Simulation summary

TM run on orthorhombic ZnSiN2 (space group Pna21, no. 33) (remark: doubtful: it includes the strain energy of another functional's geometry) finished: formation energy = -0.86 eV/atom
r2SCAN+D3(BJ) run on VSn3Se8 (space group P-3m1) finished: formation energy = -0.48 eV/atom